Task: estimate the rev-vdW-DF2//PBE0-D3(BJ) result for the gas-phase reaction Pt(acac)2 → Pt(CH3C(O)CHCO)(acac) + CH3 (acac: acetylacetonate) (remark: not checked against measurements).
Answer: ΔrH(298 K) 300.2 kJ/mol

Q: What does r2SCAN+rVV10//PBE0-D3(BJ) give for the gas-phase reaction CH2CHI → C2H2 + HI (remark: not checked against measurements)?
A: The ΔrH(298 K) is 146.9 kJ/mol.

Task: estimate the ωB97M-V//ωB97X-D3(BJ) result for the gas-phase reaction between Zn(CH3)2 and atomic H yielding Zn(CH2)(CH3) and H2 by abstraction.
Answer: ΔrH(298 K) -11.9 kJ/mol, ΔG of reaction at 100 °C and 1 bar -20.8 kJ/mol, ΔG of reaction at 200 °C and 1 bar -23.4 kJ/mol, ΔG of reaction at 300 °C and 1 bar -26.1 kJ/mol and ΔG of reaction at 400 °C and 1 bar -28.9 kJ/mol

Q: What does optB88-vdW//PBE0-D3(BJ) give for the gas-phase reaction Pt(MeCp)(CH3)3 → Pt(CH3)2 + cyclo[C(CH3)CHCH(CH3)CHCH] (remark: not checked against measurements)?
A: The ΔrH(298 K) is 121.8 kJ/mol.

Task: estimate the ωB97M-V//PBE0-D3(BJ) result for the gas-phase reaction Al(CH3)2I → Al(CH3)2 + I (remark: not checked against measurements).
Answer: ΔrH(298 K) 361.0 kJ/mol

Q: What does r2SCAN-D4//PBE0-D3(BJ) give for the gas-phase reaction Mo(PhEt)2 → Mo(PhEt) + PhEt (PhEt: ethylbenzene) (remark: not checked against measurements)?
A: The ΔrH(298 K) is 355.3 kJ/mol.

Q: What does PBE0-D3(BJ) give for the gas-phase reaction Ru(PhEt)(chd) → Ru(chd) + PhEt (PhEt: ethylbenzene, chd: 1,3-cyclohexadiene) (remark: not checked against measurements)?
A: The ΔrH(298 K) is 304.5 kJ/mol and the reaction entropy at 298 K and 1 bar is 202 J/(mol K).

Task: estimate the ωB97M-V//ωB97X-D3(BJ) result for the gas-phase reaction Al(CH3)3 + HOSiH2OSiH2OH → Al(OSiH2OSiH2OH)(CH3)2 + CH4 (second reactant: a molecular model of a pair of neighbouring silanols; surface modeled: silica) (remark: not checked against measurements; the new group bends back onto the metal, which a surface may not allow).
Answer: ΔrH(298 K) -228.5 kJ/mol, ΔG of reaction at 100 °C and 1 bar -205.2 kJ/mol, ΔG of reaction at 200 °C and 1 bar -199.5 kJ/mol, ΔG of reaction at 300 °C and 1 bar -193.9 kJ/mol and ΔG of reaction at 400 °C and 1 bar -188.3 kJ/mol

Task: estimate the r2SCAN+rVV10//PBE0-D3(BJ) result for the gas-phase reaction Al(N(CH3)2)2(dmap) → Al(N(CH3)2)2 + dmap (dmap: 1-dimethylamino-2-propoxide) (remark: not checked against measurements).
Answer: ΔrH(298 K) 519.5 kJ/mol

Q: What does PW6B95-D3(BJ)//ωB97X-D3(BJ) give for the gas-phase ligand-exchange reaction InF3 + SiH2Cl2 → InClF2 + SiH2ClF (remark: not checked against measurements)?
A: The ΔrH(298 K) is -106.2 kJ/mol.

Task: estimate the PBE0-D3(BJ)//ωB97X-D3(BJ) result for the gas-phase reaction WCl5 + Si(OH)(OSiH3)3 → W(OSi(OSiH3)3)Cl4 + HCl (second reactant: a molecular model of a lone silanol; surface modeled: silica) (remark: not checked against measurements; strong spin-orbit coupling is left out).
Answer: ΔrH(298 K) -48.0 kJ/mol

Task: estimate the r2SCAN-D4//ωB97X-D3(BJ) result for the gas-phase abstraction reaction of Ga(C2H5)3 with OH to give Ga(CH3CH)(C2H5)2 and H2O.
Answer: ΔrH(298 K) -107.1 kJ/mol